Simulation summary

WMo3Te8 [Pmm2]; r2SCAN (remark: doubtful); mh* (harmonic average over directions) 1.320 m_0